Calculated properties

r²SCAN predicts that AgBSe2 (I-42d) has an enthalpy of formation of -0.13 eV/atom.
r²SCAN predicts that WTa₃ (No. 71) has an enthalpy of formation of -0.06 eV/atom.
PBEsol gives CrCoN₂ (No. 115) an enthalpy of formation of -0.34 eV/atom.
r²SCAN+rVV10 gives WRh₂O₇ (No. 2) (remark: the magnetic order is undecided) a largest atomic magnetic moment of 0.39 μ_B, a μ0M of 0.00 T, an absolute value of the spin polarization at EF of 0.00 % and an energy gain of the FM state over the most stable alternative spin configuration of -1 meV per magnetic atom.
r²SCAN predicts that Ir₃La₅Ba (No. 12) has a net magnetization of 0.00 μB per atom.
PBEsol predicts that the (1 0 0) surface plane of AgPd₄Mn (No. 123) has a surface energy of 1.77 J m-2.
r²SCAN gives Mn₂YSi₂C (No. 123) a shear modulus of elasticity of 95 GPa and an elastic modulus (E) of 228 GPa.
r²SCAN predicts that GaMoAs (No. 43) has an incompressibility of 141 GPa.
HSE06 gives Ni₂Ba₂O₅ (No. 166) a net magnetization of 0.00 μB per atom.
r²SCAN+U gives NbNiYO₅ (No. 2) a volume of 11.7 A^3/atom.
HSE06 predicts that GaFe₃O₆ (No. 33) has a volume of 10.5 A^3/atom.
r²SCAN gives ZnFeBaP₂ (No. 129) an incompressibility of 63 GPa.
r²SCAN gives CaSnC₂O₆ (No. 7) a net magnetization of 0.00 μB per atom.
r²SCAN+rVV10 gives CrFeTe₅ (No. 58) a volume of 26.5 A^3/atom.
r²SCAN+rVV10 gives MgTe (No. 217) a density ρ of 3.01 g/cm³, an energy relative to competing phases of 158 meV atom⁻¹ and a cohesive energy of the solid of 3.03 eV/atom. When MgTe (phase not stated) is measured, the cohesive energy is 132 kcal/mol (four-coordinate structure). When MgTe (β, wurtzite, P63mc) is measured, the density is 3.81 g/cm³.
r²SCAN gives Sc₄C₃ (No. 139) an enthalpy of formation of -0.49 eV/atom.